Calculated properties

According to DFT-PBEsol, Cu2MnGaSe4 (space group I-4) (-0.5% uniaxial strain along [001]) has a mean transverse strain ε<sub>trans</sub> of 0.217 %.

At the PBE+D3(BJ) level, Al4TeSe2S (space group P3m1) (+1.6% uniaxial strain along [1-100]) shows a mean transverse strain ε<sub>trans</sub> of -0.353 %.

At the DFT-PBE level, MgZn<sub>4</sub>S<sub>4</sub>Se (space group R3m, #160) (+1.5% uniaxial strain along [0001]) shows a mean transverse strain ε<sub>trans</sub> of -0.357 %.

According to DFT-PBE, ordered W<sub>0.5</sub>Mo<sub>0.5</sub>Al<sub>5</sub> (space group P312, #149) (-1% uniaxial strain along [11-20]) has a mean transverse strain ε<sub>trans</sub> of 0.186 %.